First-principles data

r2SCAN meta-GGA gives SnZnSr (No. 194) a computed electronic band gap E_g with SOC included of 0.00 eV.

HSE06 hybrid DFT gives YCm3(PO4)4 (Cm) a computed electronic band gap E_g with SOC included of 6.11 eV.

r2SCAN meta-GGA predicts that Ga7PtLa2 (No. 99) has a computed electronic band gap E_g with SOC included of 0.00 eV.

HSE06 hybrid DFT gives AuAgLa2Ge2 (No. 187) a computed electronic band gap E_g with SOC included of 0.00 eV.

r2SCAN meta-GGA predicts that Fe2V4Hf3 (No. 2) has a computed electronic band gap E_g with SOC included of 0.00 eV.

r2SCAN meta-GGA gives Pd3Mn2Sb (No. 164) a computed electronic band gap E_g with SOC included of 0.00 eV.

r2SCAN meta-GGA predicts that HgAg2Rb3F9 (No. 164) has a computed electronic band gap E_g with SOC included of 0.00 eV.

r2SCAN meta-GGA gives HfZr2InB (P4/mmm) a computed electronic band gap E_g with SOC included of 0.00 eV.

r2SCAN+rVV10 predicts that Ir2Se2BrCl (No. 25) has a computed electronic band gap E_g with SOC included of 0.06 eV.

r2SCAN meta-GGA predicts that AuCu2Sc6 (No. 71) has a computed electronic band gap E_g with SOC included of 0.00 eV.

r2SCAN meta-GGA gives RuAuZn (P4/nmm) a computed electronic band gap E_g with SOC included of 0.00 eV.

r2SCAN+rVV10 predicts that Bi2Mg5EuSb2 (No. 164) has a computed electronic band gap E_g with SOC included of 0.00 eV.